r2SCAN ΔSCF on HSE06 geometries run on nitrided SiO2 film on the polar 4H-SiC surfaces, C atom (bonded to 2 H at 1.08 to 1.10 Å and 2 Si at 1.94 to 1.98 Å; bonded to the added H; 0.7 Å into the amorphous SiO2 from the interface at the Si face (0001) of 4H-SiC) at interstitial H (charge 0; spin moment 1 μB; 1.1 Å into the amorphous SiO2 from the interface at the Si face (0001) of 4H-SiC) in a stack (remark: atoms' shifts narrowly missed their lab check; one small model of the interface; the mean of any spin-split line) finished: C 1s CLS vs. the same atom with the defect absent = -0.31 eV
rev-vdW-DF2 run on Al3Ti(110) slab with one Ir atom substituted at the Ti site 1.3 Å below its Al-terminated surface (remark: this method missed its lab check on pure metals) finished: ΔE_sub (Ir from Ir(s), Ti to Ti(s)) = -0.27 eV, segregation energy ΔE_seg referenced to a like site 4.0 Å beneath the surface (negative values favour this site) = 0.02 eV
HSE run on Si vacancy near the SiO2/Si0.5Ge0.5(001) interface (Si0.5Ge0.5 strained to Si), 0.9 Å into the Si0.5Ge0.5 from interface 1, at a site bonded to 1 Ge + 2 O + 1 Si (remark: one site in one model; the defect moves or rebonds away from this site; this method missed its lab check) finished: Fermi contact coupling of 29Si at the atom carrying the most spin, charge state -1 = -408.3 MHz
PBEsol on r2SCAN geometries run on Al3Ni2 in P-3m1, no. 164, W(Ni) defect, rich limits set by the pure elements or spontaneous vacancies, ignoring other compounds (remark: not checked against measurements) finished: heat of solution of bulk tungsten at the Ni-rich limit = 3.81 eV, heat of solution of bulk tungsten at the Al-rich limit = 2.26 eV
binary-encounter-Bethe (BEB) theory on G0W0 levels//ωB97X-D3(BJ) run on gaseous TiCl3(OtBu), name: (tert-butoxo)trichlorotitanium (remark: not checked against measurements) finished: total ionization cross section at an incident electron energy of 100 eV = 25.5 Å², total ionization cross section at an incident electron energy of 200 eV = 20.3 Å², total ionization cross section at an incident electron energy of 500 eV = 11.9 Å², total ionization cross section at an incident electron energy of 1000 eV = 7.19 Å²
LAK on r2SCAN geometries run on a-GaZnO (Ga:Zn = 1:2), O atom (bonded to 1 Ga and 3 Zn; to 1 Ga and 2 Zn without the defect; 3.88 Å from the defect) at interstitial H (charge +1; as a hydroxyl; nearest metals Zn at 2.3 Å, Zn at 2.5 Å, Ga at 2.6 Å, Zn at 2.8 Å and Zn at 2.9 Å) (remark: such values missed their lab check; a learned potential made the glass) finished: ¹⁷O quadrupole coupling C_Q (eQV_zz/h) = -2.45 MHz
DD-r2SCAN run on Si (elemental silicon), vanadium at an interstitial site adjacent to a substitutional Au atom, net spin 1 μB at charge +1 and 2 μB at charge 0 (remark: may be a broken-symmetry spin state; such values missed their lab check) finished: Eem for electron capture at q = +1 (vertical, if radiative) = 0.81 eV, E_abs for electron photoemission to the conduction band from q = 0 (vertical) = 0.92 eV, vertical emission energy for radiative hole capture at charge state 0 = 0.22 eV, E_opt (vertical), hole photoionization to the valence band from charge +1 = 0.33 eV
r²SCAN run on amorphous oxide with a metal composition of In:Ga:Zn = 2:2:1, O atom (bonded to 2 In and 1 Ga; 3.06 Å from the defect) at interstitial H (charge +1; as a hydroxyl; nearest metals In at 2.7 Å, Zn at 2.9 Å, In at 3.0 Å, Zn at 3.0 Å and In at 3.0 Å) (remark: not checked against measurements; a learned potential made the glass; includes a lasting rearrangement of the glass; without the cell's charged background, about 0.2 eV higher per unit of positive charge; with the core hole its sign may differ) finished: O 1s binding energy shift in the initial-state approximation, relative to the O mean in the pristine film = -0.29 eV, initial-state oxygen 1s core-electron binding energy minus that of the same atom without the defect = -0.04 eV
r2SCAN+rVV10 run on amorphous SrTiO3 network, reaction Sr-O + NH3 → Sr-NH2 + H-O of one molecule with one Sr-O bond, at one 2.61 Å bond picked for a low product, with the attacked Sr bonded to 8 O, and the leaving O to 1 Ti and 3 Sr at angles of 87°, 104° and 159° to the bond, at the transition state (remark: a learned potential made the glass; other bonds change too; the attacked bond doesn't fully break) finished: net charge on the attacked Sr by Bader partitioning = 1.62 e, net atomic charge of the leaving O from Bader analysis = -1.32 e, net atomic charge of the molecule's N from Bader analysis = -1.40 e, Bader charge on the transferred H atom = 0.52 e
r2SCAN+rVV10 run on α-cristobalite SiO2(101) with a single-silanol density of 4.9 nm⁻², band of the skeletal bend at CH bonded to two C (mixed with the C-C stretch of CH bonded to two C; skeletal bend at C bonded to two C and Si; the higher in wavenumber of 2 such; one mode per cell) at the reacting site after the step O-H* + SiPh(OMe)3 → O-SiPh(OMe)2* + MeOH, 1.6 nm² cell (remark: not checked against measurements; the product may have lower forms) finished: infrared band strength per cell for out-of-plane polarisation = 0.4 km/mol
r²SCAN run on NbSi2 (niobium disilicide) in P6222, no. 180, Li diffusion by exchange with a vacancy, on Si's site, paired with a vacancy of Si (remark: this method missed its lab check) finished: activation energy for diffusion with a frozen-in vacancy concentration = 0.74 eV
r²SCAN run on zinc-blende ZnS in F-43m, Ag on Zn's site next to a vacancy of Zn, charge -1 finished: q_Bader(Zn) averaged over 2 atoms 4.2 Å from the defect center = 0.93 e, q_Bader(Zn) averaged over 4 atoms 4.9 Å from the defect center = 0.93 e, q_Bader(Zn) averaged over 2 atoms 5.0 Å from the defect center = 0.94 e, Bader effective charge of an individual Zn atom at a distance of 6.0 Å from the defect center = 0.91 e
RPBE//rev-vdW-DF2 run on H2* → 2 H* on Al-terminated Al3Ta(110) with 10.0 C atoms per nm² preadsorbed, 1.4 nm² cell (remark: the surface itself rearranges; the layer rearranges into a lower form than its reference; counts from the reactant's rearranged layer; may include a further rebuilding of the surface; the products may have a lower form, or attract; a lower path may have been missed) finished: reverse barrier referenced to the products adsorbed separately = 1.04 eV
HSE run on single Cl-for-O substitution in an amorphous oxide with cation composition In:Ga:Zn = 2:3:1, at an O site originally bonded to Ga at 1.88 Å, Ga at 2.02 Å, Zn at 2.12 Å, In at 2.22 Å (remark: a learned potential made the glass; not checked against measurements; one site in one model; includes a lasting rearrangement of the glass) finished: reaction energy Er for occupying the vacant O site from ½Cl2 (charge state going from 0 to +1, electron chemical potential at the CBM, negative if downhill) = -1.87 eV, reaction energy Er for occupying the vacant O site from ½Cl2 (charge state going from +2 to +1, electron chemical potential at the CBM, negative if downhill) = -1.42 eV
r2SCAN ΔSCF on r2SCAN+rVV10 geometries run on bare anatase-phase TiO2 (101) substrate, surface Ti atom (bonded to 5 O, and to S of the adsorbate; 0.7 Å below the adsorbate-free surface's top heavy atom) beside intact adsorbed EtSH, coverage 0.86 per nm² (remark: its lab check passed, but had no case like this; less sure for a transition metal in a compound) finished: Ti 2p3/2 relative binding energy (substrate line set to zero) = -0.12 eV, Ti 2p3/2 core-level shift excluding final-state screening, relative to the same line of the substrate = -0.23 eV, ΔBE_final(Ti 2p3/2) vs. substrate peak = 0.11 eV
r2SCAN+rVV10 run on Ir(111) with 0.25 ML of O in fcc hollows, (2×2), band of the bend of CH bonded to two C, Ir and Pt (mixed with the C-C stretch of CH bonded to two C and Pt; C-C stretch of CH2 bonded to C and Ir; the highest in wavenumber of 4 such; one mode per cell) at the reacting site after the step Pt(MeCp)Me3 → C9H15Pt* + H* (Pt(MeCp)Me3 dissociates at a C-H bond of the ring's methyl), 1.0 nm² cell (remark: not checked against measurements; the product may have lower forms) finished: infrared band strength per cell for out-of-plane polarisation = 1.4 km/mol